Calculated properties

| Crystal | Symmetry | Functional | Remark | Result |
|---|---|---|---|---|
| C12H13O9Rb | P-1 | r²SCAN+rVV10 | - | electron effective mass 9.70 m_e |
| Y3RhAg2In3 | P-62m | DFT-r2SCAN | metallic, and in good metals electrons carry most of the heat | bulk over shear modulus 2.51; longitudinal sound speed 4.15 km/s; transverse sound speed 2.12 km/s; mean sound speed 2.37 km/s; Debye temperature 250 K; minimum lattice thermal conductivity 0.59 W/(m K) |
| Ti3Ge | Pm-3m | DFT-r2SCAN | - | plasma frequency 3.52 eV; rms Fermi velocity 3.14 ×10⁵ m/s; resistivity times mean free path 12.9 ×10⁻¹⁶ Ω m² |
| Ba5Nb5O14 | P2/m | DFT-HSE06 | - | sizes of the largest moments within atomic spheres (Nb) 0.15 μB |
| Sc2NiIr3 | R-3m | DFT-r2SCAN | - | mean interband ε2 from 800 to 2500 nm 56 |
| Sr2CaAl2As4 | C2/m | r²SCAN+rVV10 | - | energy above hull 42 meV/atom; cohesive energy 3.99 eV/atom; density 4.21 g/cm³ |
| Sc2AgAu2 | P4/mbm | DFT-r2SCAN | - | electrons per atom (filled shells, Sc 3d) 1.9; band centre from the Fermi level (filled shells, Sc 3d) -2.32 eV; electrons per atom (filled shells, Ag 4d) 9.8; band centre from the Fermi level (filled shells, Ag 4d) -4.60 eV; electrons per atom (filled shells, Au 5d) 9.6; band centre from the Fermi level (filled shells, Au 5d) -5.35 eV |
| KCuHgF6 | P312 | DFT-r2SCAN | - | field gradient Vzz (K) -0.63 ×10²¹ V/m²; field gradient's asymmetry (K) 0.00; quadrupole coupling size (K) 0.914 MHz; highest NQR line (K) 0.457 MHz; field gradient Vzz (Cu) -0.27 ×10²¹ V/m²; field gradient's asymmetry (Cu) 0.00 |
| VFeCoGe | F-43m | DFT-r2SCAN | - | bulk modulus 216 GPa |
| MgNiAl | Pnma | DFT-r2SCAN | - | nearest neighbours (Ni–Al) 2.40 Å; nearest neighbours (Mg–Ni) 2.70 Å |
| Ba2Pt3ZnSi4 | P-4m2 | DFT-r2SCAN | - | reflectance (450 nm) 45 %; reflectance (550 nm) 54 %; reflectance (633 nm) 58 %; reflectance (650 nm) 57 % |
| VMnB4 | I-4m2 | DFT-r2SCAN | - | nearest neighbours (B–B) 1.73 Å; nearest neighbours (Mn–B) 2.29 Å; nearest neighbours (V–B) 2.29 Å |
| MgMnRhCu | I-4m2 | DFT-r2SCAN | - | interband ε2 (0.5 eV) 62; interband ε2 (0.75 eV) 51; interband ε2 (1 eV) 57; interband ε2 (1.25 eV) 41; interband ε2 (1.5 eV) 32; interband ε2 (2 eV) 21 |
| C4H6HgN8 | I4_1/a | DFT-HSE06 | - | calculated band gap 5.4 eV |
| Ti2TaNi9 | P4/mmm | DFT-r2SCAN | - | mean Bader basin volume (Ti) 8.9 Å³; mean Bader basin volume (Ta) 12.3 Å³; mean Bader basin volume (Ni) 12.2 Å³ |
| YbVO3 | P-1 | r²SCAN+U | - | nearest neighbours (V–O) 1.91 Å; nearest neighbours (Yb–O) 2.23 Å |